Simulation summary

clean InP(110), surface P atom (bonded to 3 In, and to F of the adsorbate; 0.4 Å below the adsorbate-free surface's top heavy atom) beside reacted XeF2 (split into Xe (with no bond to the surface), F (on P) and F (on In)), at a coverage of 0.68/nm²; r²SCAN on r²SCAN+rVV10 geometries (remark: other products may be lower); Bader charge of P (ground state): 0.19 e; Bader charge of P (with the core hole, counting its charge): 0.13 e
gaseous SnH(OH)2, name: hydridodihydroxotin; binary-encounter-Bethe (BEB) theory on Hartree-Fock orbitals with an ωB97M-V threshold (remark: not checked against measurements); total electron-impact ionization cross section at 70 eV: 7.41 Å²; total electron-impact ionization cross section at 100 eV: 7.32 Å²; total electron-impact ionization cross section at 200 eV: 5.95 Å²; total electron-impact ionization cross section at 500 eV: 3.57 Å²; total electron-impact ionization cross section at 1000 eV: 2.18 Å²
diamond cubic silicon (space group Fd3̄m, #227), C_Si–Coᵢ complex, charge 0, spin 1/2, about C2v symmetry, nucleus: Si with 1 C at 1.99 Å, 1 Co at 2.37 Å and 3 Si at 2.44 to 2.46 Å, 2.37 Å from the atom with the most spin, mean of 2 alike; HSE06 hybrid DFT (remark: the isotropic part lacks core polarization); principal ²⁹Si hyperfine value (smallest in size): 5.31 MHz; principal ²⁹Si hyperfine value (middle in size): -6.14 MHz; principal ²⁹Si hyperfine value (largest in size): 10.8 MHz
bond scission of adsorbed SiH₃OH that gives SiH₂OH* and H* on molybdenum (110); r²SCAN+rVV10//rev-vdW-DF2 (remark: the same calculation in rev-vdW-DF2 missed its lab check; it probably has a faster way to split); activation barrier from the adsorbed reactant: 0.17 eV; energy of the transition state relative to the gas-phase reactant: -2.76 eV
α-cristobalite SiO2(101) with 4.9 single silanols per nm², etch step (*O)3Si(CH3) + HF(g) → (*O)2SiF(CH3) + *OH (HF breaking the Si-O back bond), 1.63 nm² cell; r²SCAN+rVV10; computed gap of the thin slab with its surface states (before the step): 6.63 eV; computed gap of the thin slab with its surface states (at the transition state): 6.20 eV; computed gap of the thin slab with its surface states (with the products adsorbed): 6.42 eV
atom of fluorine adsorbed on the GaN(101̄0) slab with a single NH₂ bound to each uppermost Ga and a single H bound to each uppermost N, surface coverage 1.01 /nm²; rev-vdW-DF2//r²SCAN+rVV10 (remark: not checked against measurements; at best metastable, as a reacted form is lower in r2SCAN+rVV10); adsorption energy (negative if bound): -2.71 eV; adsorption energy (against half a free F2 molecule): -1.53 eV
SiO₂/4H-SiC stack with (0001) and (000-1) interfaces (model 4), C atom (bonded to 3 C at 1.63 to 1.64 Å and 1 Cl at 1.79 Å; bonded to the added Cl; 0.9 Å into the 4H-SiC from the interface at the Si face (0001) of 4H-SiC) at a C dangling bond (backed by three C, a C on a Si site of the top layer) with added Cl (charge 0; at the interface at the Si face (0001) of 4H-SiC) in a stack; HSE06 ΔSCF (remark: atoms' shifts narrowly missed their lab check; one small model of the interface); core-level C 1s binding-energy shift (relative to the same atom without the defect): 1.36 eV
clean copper (111) surface, (diisopropylamino)silane adsorbed, A = 0.88 nm² per cell; rev-vdW-DF2//r²SCAN+rVV10 (remark: this method missed its lab check on desorption); molecular adsorption energy (negative if bound): -0.74 eV
the reaction TiBr4(g) + Si2Cl6(g) + 5 H2(g) → TiSi2(s) + 4 HBr(g) + 6 HCl(g); optB88-vdW//rev-vdW-DF2 (remark: this method missed its lab check, putting depositions too far uphill); electronic reaction energy: 8.38 eV; reaction free energy with each gas at 1 bar (200 °C): 6.17 eV; reaction free energy with each gas at 1 bar (300 °C): 5.73 eV; reaction free energy with each gas at 1 bar (400 °C): 5.29 eV
gas-phase dissociative electron attachment e⁻ + WF6(SMe2) → WF5(SMe2)⁻ + F; B2GP-PLYP-D3(BJ)//ωB97X-D3(BJ) (remark: not checked against measurements); thermochemical threshold energy at 0 K: 2.04 eV
amorphous In-Ga-Zn-O (In:Ga:Zn = 2:2:1), Ga atom (bonded to 4 O; 3.35 Å from the defect) at interstitial H (charge -1; as a hydroxyl; nearest metals Ga at 2.7 Å, Zn at 2.7 Å, In at 2.9 Å, In at 2.9 Å and In at 3.1 Å); HSE06 on r²SCAN geometries (remark: such values missed their lab check; a learned potential made the glass; metals trap two of the electrons, and in HSE06 such forms are almost never as stable as charge +1); quadrupole coupling C_Q of ⁷¹Ga: -14.5 MHz
non-crystalline Ga-Zn oxide of metal composition Ga:Zn = 1:5, Ga atom (with a share of the trapped electrons; neighbours O at 1.84, 1.86 and 1.91 Å; nearest metal Ga at 2.59 Å; 1.44 Å from the defect) at an O vacancy (charge 0; the missing O was bonded to 2 Ga and 1 Zn; nearest metals Ga at 1.4 Å, Ga at 1.6 Å, Zn at 1.7 Å, Zn at 3.3 Å and Zn at 3.4 Å); HSE06 on r²SCAN geometries (remark: such values missed their lab check; a learned potential made the glass); quadrupole coupling C_Q of ⁷¹Ga: 16.5 MHz; field-gradient asymmetry η: 0.37